DFT results

We ran RPBE on r2SCAN geometries on the recoil ejection of SiH from the surface of Si0.5Ge0.5(100) (2×1), H-capped on every dimer atom, with 6.5 nm⁻² of extra O added (kick along the outward normal to the group SiH as a whole, which has 3 Si-O bonds to the surface and whose Si lies 1.21 Å below the highest atom, 1.22 nm² cell at 0 K) (remark: not checked against measurements) and found that its neutral SiH removal energy at frozen geometry is 12.73 eV.
We ran PBEsol on r2SCAN geometries on the recoil ejection of TiF from the surface of initially bare TiN(100), with N replaced by 3 F at 5.6 per nm² (kick along the outward normal to the group TiF as a whole, which has 1 Ti-N and 3 Ti-F bonds to the surface and whose Ti lies 0.74 Å below the highest atom, 0.71 nm² cell at 0 K) (remark: not checked against measurements) and found that its neutral TiF removal energy at frozen geometry is 9.14 eV.
We ran r2SCAN on the recoil ejection of InBr from the surface of reconstructed OH-terminated amorphous InGaZnO4 surface after OH-to-Br exchange at 6.9 nm⁻² (kick along the outward normal to the group InBr as a whole, which has 3 In-O and 2 In-Br bonds to the surface and whose In lies 1.83 Å below the highest atom, 1.16 nm² cell at 0 K) (remark: not checked against measurements; a learned potential made the glass) and found that its neutral InBr removal energy at frozen geometry is 6.59 eV.
When the recoil ejection of OH from the surface of reconstructed amorphous Al2O3 with OH (kick along the outward normal to the group OH as a whole, which has 1 O-Al bond to the surface and whose O lies 0.41 Å below the highest atom, 1.11 nm² cell at 0 K) is calculated with r2SCAN+rVV10 on r2SCAN geometries (remark: not checked against measurements; a learned potential made the glass), the neutral OH removal energy at frozen geometry is 6.29 eV.
We ran RPBE on r2SCAN geometries on the recoil ejection of HfF from the surface of fluorinated (-111) facet of m-HfO2 carrying 18.3 F per nm² (kick 25° from the outward normal at a random open azimuth to the group HfF as a whole, which has 3 Hf-O and 4 Hf-F bonds to the surface and whose Hf lies 1.78 Å below the highest atom, 1.31 nm² cell at 0 K) (remark: not checked against measurements) and found that its neutral HfF removal energy at frozen geometry is 17.59 eV.
We ran r2SCAN+rVV10 on r2SCAN geometries on the recoil ejection of Cl from the surface of (2×1)-reconstructed Si(100) surface with one H per dimer atom, to which 5.1 HCl per nm² are then added (kick along the outward normal to the Cl atom, which has 1 Cl-Si bond to the surface and is outermost, 1.18 nm² cell at 0 K) (remark: the same calculation in r2SCAN missed its lab check on differences between elements' cohesive energies) and found that its vertical dissociation energy for removing a neutral chlorine atom at fixed geometry is 4.56 eV.
We ran r2SCAN+rVV10 on r2SCAN geometries on the recoil ejection of AlCl from the surface of clean Al(110) surface after addition of 1.1 Cl/nm² (kick along the outward normal to the group fragment of 1 Al and 1 Cl as a whole, which has 7 Al-Al bonds to the surface and whose Al lies 2.15 Å below the highest atom, 0.90 nm² cell at 0 K) (remark: the same calculation in r2SCAN missed its lab check on differences between elements' cohesive energies) and found that its frozen-atom removal energy (to take neutral fragment of 1 Al and 1 Cl far away with every atom frozen) is 2.64 eV.
When the recoil ejection of GeCl from the surface of initially bare Ge(100), with buckled dimers (p(2×2)), then modified (added Cl: 6.3 per nm²) (kick along the outward normal to the group GeCl as a whole, which has 3 Ge-Ge bonds to the surface and whose Ge lies 2.03 Å below the highest atom, 1.28 nm² cell at 0 K) is calculated with r2SCAN+rVV10 on r2SCAN geometries (remark: the same calculation in r2SCAN missed its lab check on differences between elements' cohesive energies), the neutral GeCl removal energy at frozen geometry is 5.09 eV.
When the recoil ejection of SiCl from the surface of α-cristobalite SiO2(101) surface with 4.9 Cl atoms per nm² (kick along the outward normal to the group SiCl as a whole, which has 3 Si-O bonds to the surface and whose Si lies 1.88 Å below the highest atom, 1.63 nm² cell at 0 K) is calculated with PBEsol on r2SCAN geometries (remark: not checked against measurements), the neutral SiCl removal energy at frozen geometry is 15.90 eV.
We ran r2SCAN on the recoil ejection of Mo from the surface of initially bare Mo(100), then modified (added S: 7.6 per nm²) (kick along the outward normal to the Mo atom, which has 9 Mo-Mo and 4 Mo-S bonds to the surface and lies 1.25 Å below the highest atom, 0.79 nm² cell at 0 K) (remark: this method missed its lab check on differences between elements' cohesive energies) and found that its vertical dissociation energy for removing a neutral molybdenum atom at fixed geometry is 6.79 eV.
When the recoil ejection of Cu from the surface of clean Cu(111) surface after addition of 9.1 O/nm² (kick along the outward normal to the Cu atom, which has 6 Cu-Cu and 2 Cu-O bonds to the surface and lies 0.75 Å below the highest atom, 0.66 nm² cell at 0 K) is calculated with r2SCAN (remark: this method missed its lab check on differences between elements' cohesive energies), the vertical dissociation energy for removing a neutral copper atom at fixed geometry is 5.61 eV.
We ran r2SCAN+rVV10 on r2SCAN geometries on the recoil ejection of NH from the surface of AlN (10-10) bearing one OH on every topmost Al atom and one H on every topmost N atom (kick along the outward normal to the group NH as a whole, which has 3 N-Al bonds to the surface and whose N lies 2.25 Å below the highest atom, 0.93 nm² cell at 0 K) (remark: not checked against measurements) and found that its neutral NH removal energy at frozen geometry is 8.10 eV.